Calculated properties

| compound | symmetry | case | functional | remark | ΔE_f [eV] |
|---|---|---|---|---|---|
| CaTa2O6 (calcium metatantalate) | No. 12 | neutral vacancy on the Ca sublattice, 36 atoms per supercell, pure elements as reference | r2SCAN+rVV10 | - | 12.3 |
| ZrAuGa | No. 156 | neutral vacancy on the Ga sublattice, 54 atoms per supercell, pure elements as reference | hybrid DFT (HSE06) | doubtful: it includes the strain energy of another functional's geometry | 2.9 |
| La3Cu4Zn7 | No. 12 | neutral vacancy on the La sublattice (site 1 of 2), 28 atoms per supercell, pure elements as reference | r2SCAN+SOC | doubtful: it includes the strain energy of another functional's geometry | 2.7 |
| RuCoNi2Al4 | No. 123 | neutral antisite Ni on the Co sublattice, 32 atoms per supercell, pure elements as reference | DFT-PBEsol | - | -0.1 |
| TiNbWN3 | No. 156 | neutral vacancy on the N sublattice (next to 3 Nb and 3 W), 24 atoms per supercell, pure elements as reference | hybrid DFT (HSE06) | doubtful: it includes the strain energy of another functional's geometry | 4.0 |
| HfNbPtS6 | No. 156 | neutral antisite Pt on the S sublattice (site 6 of 6), 36 atoms per supercell, pure elements as reference | rVV10 | - | 2.1 |
| MgPt2Al | No. 123 | neutral antisite Pt on the Al sublattice, 32 atoms per supercell, pure elements as reference | r2SCAN+SOC | - | 2.1 |
| ordered SnS0.75Se0.25Te | No. 156 | neutral vacancy on the Te sublattice (site 1 of 4), 36 atoms per supercell, pure elements as reference | DFT (LDA) | doubtful: it includes the strain energy of another functional's geometry | 0.2 |
| Ba2Pd6AlB | No. 12 | neutral vacancy on the Pd sublattice, 30 atoms per supercell, pure elements as reference | hybrid DFT (HSE06) | doubtful: it includes the strain energy of another functional's geometry | 1.6 |
| HfPdZn4 | No. 191 | neutral interstitial N atom, 36 atoms per supercell, pure elements as reference | PET-OMat-S (machine-learned potential) | - | -0.5 |
| Rh3Zn | No. 139 | neutral interstitial O atom, 32-atom supercell, Zn-rich conditions | MACE-MPA-0 (machine-learned potential) | - | 1.8 |
| Ba3Ti2SnO9 | No. 164 | neutral vacancy on the Ba sublattice (site 2 of 2), 30 atoms per supercell, pure elements as reference | SCAN | doubtful: it includes the strain energy of another functional's geometry | 9.8 |
| La2AgIr3Ge4 | No. 21 | neutral La self-interstitial, 30 atoms per supercell, pure elements as reference | DFT-PBEsol | - | 3.7 |
| K2RuBr6 | No. 12 | neutral interstitial H atom, 36 atoms per supercell, pure elements as reference | DFT-PBEsol | - | 0.0 |
| K2Li2HfSe4 | No. 12 | neutral vacancy on the K sublattice, 27 atoms per supercell, pure elements as reference | mBEEF | doubtful: it includes the strain energy of another functional's geometry | 3.2 |
| LaYAuZn | No. 216 | neutral antisite Au on the Zn sublattice, 32 atoms per supercell, pure elements as reference | PET-OMat-S (machine-learned potential) | - | -1.1 |
| Sc4Sb3Te | No. 65 | neutral interstitial B atom, 32 atoms per supercell, pure elements as reference | DFT-PBEsol | - | 2.2 |
| Rh2Ga5 | P-1 | neutral Ga vacancy (9-fold site), 28-atom cell, Rh-rich | DFT (r2SCAN) | - | 1.0 |
| Y3AuAl3Si2 | P31m | neutral Si interstitial, 27-atom cell, from the pure elements | PET-OMat-S (machine-learned potential) | - | 3.0 |
| Nb13Au3 | No. 47 | neutral vacancy on the Au sublattice (site 1 of 2), 32-atom supercell, Nb-rich conditions | SOGGA | doubtful: it includes the strain energy of another functional's geometry | 3.6 |
| Nb7Rh | No. 166 | neutral vacancy on the Nb sublattice (site 3 of 3), 32-atom supercell, Rh-rich conditions | r2SCAN+SOC | doubtful: it includes the strain energy of another functional's geometry | 3.2 |
| La2CoPtO6 | No. 14 | neutral interstitial H atom, 40 atoms per supercell, pure elements as reference | optB88-vdW | doubtful: it includes the strain energy of another functional's geometry | 0.8 |
| YSc2GaN | No. 123 | neutral antisite Y on the Sc sublattice, 30 atoms per supercell, pure elements as reference | DFT-PBEsol | - | 0.4 |
| ordered Hf0.25Ti0.75MoC2 | No. 10 | neutral vacancy on the C sublattice (site 3 of 3), 32 atoms per supercell, pure elements as reference | DFT-PBEsol | - | -0.3 |
| Ta2MoN3 | Pmc21 | neutral N vacancy (next to 2 Mo and 3 Ta), 24-atom cell, from the pure elements | r2SCAN+SOC | doubtful: it includes the strain energy of another functional's geometry | 2.0 |
| La2ZnGa2 | No. 12 | neutral interstitial H atom, 30 atoms per supercell, pure elements as reference | PET-OMAD-S (machine-learned potential) | - | -0.7 |
| Mg3Ag2Al7 | No. 166 | neutral antisite Al on the Ag sublattice, 48 atoms per supercell, pure elements as reference | DFT-PBEsol | - | 0.7 |
| TaCuGe2 | No. 129 | neutral interstitial B atom, 32 atoms per supercell, pure elements as reference | DFT-PBEsol | - | 2.3 |
| RuCo2NiAl4 | No. 123 | neutral interstitial N atom, 32 atoms per supercell, pure elements as reference | DFT (r2SCAN) | - | 1.5 |
| Ir2PdSi2 | P4/mbm | neutral Ir vacancy, 40-atom cell, from the pure elements | rev-vdW-DF2 | doubtful: it includes the strain energy of another functional's geometry | 0.9 |
| Ti4Rh5Cu | No. 123 | neutral vacancy on the Rh sublattice (site 1 of 3), 40 atoms per supercell, pure elements as reference | DFT-PBEsol | - | 2.1 |
| AuCu5 | No. 189 | neutral vacancy on the Cu sublattice (next to 3 Au and 9 Cu), 36-atom supercell, Cu-rich conditions | MACE-MPA-0 (machine-learned potential) | - | 0.8 |